* alpha-Al2O3 (R-3c), Cl on O's site next to F on O's site, charge -1, spin 1/2, about C1 symmetry, nucleus: Cl with 4 Al at 2.20 to 2.43 Å and 1 F at 2.37 Å, part of the defect, 2.43 Å from the atom with the most spin: PBEsol on HSE06 geometries (remark: this charge is never the stable one; the isotropic part lacks core polarization; in a test radical the isotropic part was over 25% off the all-electron value) isotropic part of the ³⁵Cl hyperfine interaction 18.8 MHz, anisotropic ³⁵Cl hyperfine parameter b (A∥ = a + 2b) 1.47 MHz